When SiCl₂I* → SiCl₂* + I* on Si-terminated TiSi(210) (b < c < a) is calculated with harmonic transition-state theory on optB88-vdW//rev-vdW-DF2 (remark: the same calculation in rev-vdW-DF2 missed its lab check on barriers), the log10 of the forward rate constant in s⁻¹ (200 °C) is 12.1, the log10 of the forward rate constant in s⁻¹ (300 °C) is 12.1, the log10 of the forward rate constant in s⁻¹ (400 °C) is 12.2 and the log10 of the backward rate constant in s⁻¹ (300 °C, per site at unit coverages) is 11.7.
We ran r²SCAN on interstitial F next to interstitial O in zinc-blende SiGe [F-43m] (an ordered alloy, charge -1) (remark: such values missed their lab check; one k-point can split like atoms by about 0.3 eV; the frozen core may make Si's shifts 10 to 20% too large) and found that its initial-state Si 2p binding-energy shift from the perfect crystal (one atom 4.8 Å from the defect's centre) is -0.29 eV and its initial-state Si 2p binding-energy shift from the perfect crystal (one atom 5.2 Å from the defect's centre) is -0.45 eV.